Simulation summary

compound & system & method & mean count of donated hydrogen bonds to outer-sphere water & average number of solute–outer water hydrogen bonds with the solute as acceptor \\
\hline
C$_{3}$H$_{8}$NO$_{2}$⁺ in aqueous solution & singlet, protonated at amine N and carboxyl O; ligand, in any protonation state: L-alaninate & B3LYP-D4/C-PCM with 12 explicit outer waters & 4 & 2 \\
C$_{6}$H$_{10}$NO$_{6}$⁺ in aqueous solution & singlet, protonated at amine N and carboxyl O ×3; ligand, in any protonation state: nitrilotriacetate & B3LYP-D4/C-PCM with 12 explicit outer waters & 3.7 & 4.7 \\